| crystal | space group | case | method | remark | result |
|---|---|---|---|---|---|
| Ge-I | - | C(Ge)-P(Ge) complex, net spin 0 μB at charge +1 and 1 μB at charge 0 | HSE06 + one-dimensional multiphonon theory | a lower electronic state was found; the pair isn't bound at some charges; the carrier changes its orbital on the way; one vibration describes it poorly; other routes probably dominate; such values missed their lab check badly, and real capture can be far faster | direct nonradiative multiphonon hole capture cross section at T = 300 K, initial charge state 0 5.3e-19 cm²; direct nonradiative multiphonon hole capture cross section at T = 150 K, initial charge state 0 6.9e-21 cm²; direct nonradiative multiphonon hole capture cross section at T = 450 K, initial charge state 0 2e-18 cm²; nonradiative hole capture coefficient at 300 K, direct multiphonon emission, for a centre initially in charge state 0 9.9e-12 cm³/s; E_a of the hole-capture cross-section σ_p(T) around 300 K (initial charge state q = 0) 0.11 eV |
| monoclinic ZrO₂ | - | Ti(Zr), net spin 0 μB at charge 0 and 1 μB at charge -1 | HSE06 + one-dimensional multiphonon theory | near or past the s-wave limit, so it only shows fast capture; depends on where the coupling is taken; such values missed their lab check badly, and real capture can be far faster | electron capture cross section by direct multiphonon emission at 300 K for the defect in charge state 0 1.7e-14 cm²; electron capture cross section by direct multiphonon emission at 150 K for the defect in charge state 0 2e-14 cm²; electron capture cross section by direct multiphonon emission at 450 K for the defect in charge state 0 1.7e-14 cm²; nonradiative electron capture coefficient at 300 K, direct multiphonon emission, for a center initially in charge state 0 1.1e-07 cm³/s; activation energy of the electron capture cross-section near 300 K, charge state 0 0.00 eV |
| wurtzite GaN | P63mc | Al on Ga's site next to a vacancy of Ga, net spin 2 μB at charge -1 and 1 μB at charge -2 | HSE06 + one-dimensional multiphonon theory | the carrier changes its orbital on the way; from an extrapolated curve; other routes probably dominate; such values missed their lab check badly, and real capture can be far faster | direct nonradiative multiphonon hole capture cross section at T = 300 K, initial charge state -2 2.5e-21 cm²; direct nonradiative multiphonon hole capture cross section at T = 150 K, initial charge state -2 1.2e-21 cm²; direct nonradiative multiphonon hole capture cross section at T = 450 K, initial charge state -2 1.1e-20 cm²; nonradiative hole capture coefficient at 300 K, direct multiphonon emission, for a centre initially in charge state -2 2.6e-14 cm³/s; E_a of the hole-capture cross-section σ_p(T) around 300 K (initial charge state q = -2) 0.07 eV |
| sapphire (Al₂O₃) | - | N(O)-V(O) complex, net spin 1 μB at charge 0 and 0 μB at charge -1 | r²SCAN + one-dimensional multiphonon theory with HSE06 coupling | other routes probably dominate; such values missed their lab check badly, and real capture can be far faster | direct nonradiative multiphonon hole capture cross section at T = 300 K, initial charge state -1 5.2e-23 cm² |
| baddeleyite-type HfO₂ | - | Ca(Hf)-Hᵢ complex, net spin 1 μB at charge -2 and 0 μB at charge -3, in a metastable form at charge -2 | r²SCAN + one-dimensional multiphonon theory with HSE06 coupling | one charge is never the lowest (negative U); the pair isn't bound at some charges; depends on where the coupling is taken; such values missed their lab check badly, and real capture can be far faster | electron capture cross section by direct multiphonon emission at 300 K for the defect in charge state -2 1.8e-18 cm² |
| HfZrO₄ | Pc | F(O)-Hᵢ complex, on the O site with 1 Hf + 2 Zr neighbours at a mean 2.11 Å, net spin 1 μB at charge +1 and 0 μB at charge 0, in a metastable form at charge 0 | HSE06 + one-dimensional multiphonon theory | one charge is never the lowest (negative U); from an extrapolated curve; other routes probably dominate; such values missed their lab check badly, and real capture can be far faster | electron capture cross section by direct multiphonon emission at 300 K for the defect in charge state +1 2.2e-15 cm²; electron capture cross section by direct multiphonon emission at 150 K for the defect in charge state +1 3.6e-16 cm²; electron capture cross section by direct multiphonon emission at 450 K for the defect in charge state +1 4.4e-15 cm²; nonradiative electron capture coefficient at 300 K, direct multiphonon emission, for a center initially in charge state +1 1.9e-08 cm³/s; activation energy of the electron capture cross-section near 300 K, charge state +1 0.05 eV |
| beta-Si3N4 | P63/m | P on Si's site next to P on Si's site, net spin 1 μB at charge +1 and 0 μB at charge 0, in a metastable form at charge 0 | DD-r²SCAN + one-dimensional multiphonon theory with HSE06 coupling | one charge is never the lowest (negative U); other routes probably dominate; depends on where the coupling is taken; such values missed their lab check badly, and real capture can be far faster | electron capture cross section by direct multiphonon emission at 300 K for the defect in charge state +1 9.8e-19 cm² |
| c-Si | - | Ge(Si)-Cuᵢ complex, net spin 0 μB at charge +1 and 1 μB at charge 0 | DD-r²SCAN + one-dimensional multiphonon theory with HSE06 coupling | from an extrapolated curve; other routes probably dominate; such values missed their lab check badly, and real capture can be far faster | electron capture cross section by direct multiphonon emission at 300 K for the defect in charge state +1 6.6e-17 cm² |
| anatase (TiO₂) | - | Bi(Ti), net spin 0 μB at charge +1 and 1 μB at charge 0 | HISS + one-dimensional multiphonon theory with HSE06 coupling | one charge is never the lowest (negative U); other routes probably dominate; such values missed their lab check badly, and real capture can be far faster | electron capture cross section by direct multiphonon emission at 300 K for the defect in charge state +1 9.5e-20 cm² |
| InGaZnO₄ | P2/m | Oᵢ-Oᵢ complex, with its cations ordered, net spin 1 μB at charge +1 and 0 μB at charge 0 | HSE06 + one-dimensional multiphonon theory | one charge is never the lowest (negative U); the pair isn't bound at some charges; one vibration describes it poorly; from an extrapolated curve; such values missed their lab check badly, and real capture can be far faster | direct nonradiative multiphonon hole capture cross section at T = 300 K, initial charge state 0 7.6e-16 cm²; direct nonradiative multiphonon hole capture cross section at T = 150 K, initial charge state 0 6.3e-16 cm²; direct nonradiative multiphonon hole capture cross section at T = 450 K, initial charge state 0 8.4e-16 cm²; nonradiative hole capture coefficient at 300 K, direct multiphonon emission, for a centre initially in charge state 0 6.2e-09 cm³/s; E_a of the hole-capture cross-section σ_p(T) around 300 K (initial charge state q = 0) 0.01 eV |
| β-Ga2O3 | C2/m | vacancy of Ga next to interstitial H, on the Ga site with 4 O neighbours at a mean 1.84 Å, net spin 2 μB at charge +2 and 1 μB at charge +1 | DD-r²SCAN + one-dimensional multiphonon theory with HSE06 coupling | the same atoms are lower as another defect; the carrier changes its orbital on the way; one vibration describes it poorly; from an extrapolated curve; other routes probably dominate; such values missed their lab check badly, and real capture can be far faster | electron capture cross section by direct multiphonon emission at 300 K for the defect in charge state +2 1.2e-17 cm² |
| α-quartz SiO2 | P3221 | Ge on Si's site next to interstitial Na, net spin 1 μB at charge 0 and 0 μB at charge -1, in a metastable form at charge -1 | DD-r²SCAN + one-dimensional multiphonon theory with HSE06 coupling | one charge is never the lowest (negative U); such values missed their lab check badly, and real capture can be far faster | electron capture cross section by direct multiphonon emission at 300 K for the defect in charge state 0 4.1e-16 cm² |
| cubic CdTe | - | Ru(Cd), net spin 1 μB at charge +1 and 2 μB at charge 0, in a metastable form at charge 0 | HISS + one-dimensional multiphonon theory with HSE06 coupling | a lower electronic state was found; from an extrapolated curve; such values missed their lab check badly, and real capture can be far faster | direct nonradiative multiphonon hole capture cross section at T = 300 K, initial charge state 0 1.4e-14 cm² |
| tetragonal SrTiO₃ | I4/mcm | V(Ti), net spin 1 μB at charge -1 and 0 μB at charge -2, in a metastable form at charge -1 | HSE06 + one-dimensional multiphonon theory | one charge is never the lowest (negative U); depends on the cell's size; may include a distortion of the host itself; such values missed their lab check badly, and real capture can be far faster | electron capture cross section by direct multiphonon emission at 300 K for the defect in charge state -1 1.4e-18 cm²; electron capture cross section by direct multiphonon emission at 150 K for the defect in charge state -1 3.9e-19 cm²; electron capture cross section by direct multiphonon emission at 450 K for the defect in charge state -1 3.8e-18 cm²; nonradiative electron capture coefficient at 300 K, direct multiphonon emission, for a center initially in charge state -1 1.6e-11 cm³/s; activation energy of the electron capture cross-section near 300 K, charge state -1 0.06 eV |
| zinc-blende GaAs | F-43m | interstitial Rh, net spin 2 μB at charge +1 and 1 μB at charge 0 | HSE06 + one-dimensional multiphonon theory | from an extrapolated curve; other routes probably dominate; such values missed their lab check badly, and real capture can be far faster | direct nonradiative multiphonon hole capture cross section at T = 300 K, initial charge state 0 2.6e-19 cm²; direct nonradiative multiphonon hole capture cross section at T = 150 K, initial charge state 0 4.9e-22 cm²; direct nonradiative multiphonon hole capture cross section at T = 450 K, initial charge state 0 6.3e-18 cm²; nonradiative hole capture coefficient at 300 K, direct multiphonon emission, for a centre initially in charge state 0 4e-12 cm³/s; E_a of the hole-capture cross-section σ_p(T) around 300 K (initial charge state q = 0) 0.22 eV |
| cubic Y2O3 | Ia-3 | vanadium (V, which isn't a vacancy) on Y's site, on the Y site with 6 O neighbours at a mean 2.28 Å, net spin 1 μB at charge +3 and 0 μB at charge +2 | DD-r²SCAN + one-dimensional multiphonon theory with HSE06 coupling | the host also self-traps holes; the repulsion is overstated; such values missed their lab check badly, and real capture can be far faster | direct nonradiative multiphonon hole capture cross section at T = 300 K, initial charge state +2 4.7e-22 cm² |
| cubic In₂O₃ | - | Ti(In)-V(In) complex, on the In site with 6 O neighbours at a mean 2.18 Å and the In site with 6 O neighbours at a mean 2.19 Å, net spin 2 μB at charge +2 and 1 μB at charge +1 | HSE06 + one-dimensional multiphonon theory | the same atoms are lower as another defect; the host also self-traps holes; from an extrapolated curve; the repulsion is overstated; such values missed their lab check badly, and real capture can be far faster | direct nonradiative multiphonon hole capture cross section at T = 300 K, initial charge state +1 4e-21 cm²; direct nonradiative multiphonon hole capture cross section at T = 150 K, initial charge state +1 6.1e-23 cm²; direct nonradiative multiphonon hole capture cross section at T = 450 K, initial charge state +1 2.8e-20 cm²; nonradiative hole capture coefficient at 300 K, direct multiphonon emission, for a centre initially in charge state +1 2.1e-14 cm³/s; E_a of the hole-capture cross-section σ_p(T) around 300 K (initial charge state q = +1) 0.14 eV |
| c-BN | - | N(B), net spin 1 μB at charge +1 and 0 μB at charge 0 | HISS + one-dimensional multiphonon theory with HSE06 coupling | depends on where the coupling is taken; such values missed their lab check badly, and real capture can be far faster | direct nonradiative multiphonon hole capture cross section at T = 300 K, initial charge state 0 5e-23 cm² |
| wurtzite ZnO | - | In(Zn)-V(O) complex, net spin 0 μB at charge +3 and 1 μB at charge +2, in a metastable form at charge +3 | HSE06 + one-dimensional multiphonon theory | one charge is never the lowest (negative U); the pair isn't bound at some charges; one vibration describes it poorly; from an extrapolated curve; near or past the s-wave limit, so it only shows fast capture; such values missed their lab check badly, and real capture can be far faster | electron capture cross section by direct multiphonon emission at 300 K for the defect in charge state +3 2e-13 cm²; electron capture cross section by direct multiphonon emission at 150 K for the defect in charge state +3 7e-14 cm²; electron capture cross section by direct multiphonon emission at 450 K for the defect in charge state +3 3.5e-13 cm²; nonradiative electron capture coefficient at 300 K, direct multiphonon emission, for a center initially in charge state +3 4.6e-06 cm³/s; activation energy of the electron capture cross-section near 300 K, charge state +3 0.04 eV |
| 4H-SiC | P6₃mc | Ruᵢ, net spin 1 μB at charge +1 and 0 μB at charge 0, in a metastable form at charge +1 | HSE06 + one-dimensional multiphonon theory | one charge is never the lowest (negative U); other routes probably dominate; such values missed their lab check badly, and real capture can be far faster | electron capture cross section by direct multiphonon emission at 300 K for the defect in charge state +1 4.1e-19 cm²; electron capture cross section by direct multiphonon emission at 150 K for the defect in charge state +1 2.8e-19 cm²; electron capture cross section by direct multiphonon emission at 450 K for the defect in charge state +1 1e-18 cm²; nonradiative electron capture coefficient at 300 K, direct multiphonon emission, for a center initially in charge state +1 8e-12 cm³/s; activation energy of the electron capture cross-section near 300 K, charge state +1 0.04 eV |
| zinc-blende GaP | - | Gaᵢ, net spin 0 μB at charge +1 and 1 μB at charge 0 | DD-r²SCAN + one-dimensional multiphonon theory with HSE06 coupling | one charge is never the lowest (negative U); one vibration describes it poorly; from an extrapolated curve; other routes probably dominate; such values missed their lab check badly, and real capture can be far faster | electron capture cross section by direct multiphonon emission at 300 K for the defect in charge state +1 5.6e-16 cm² |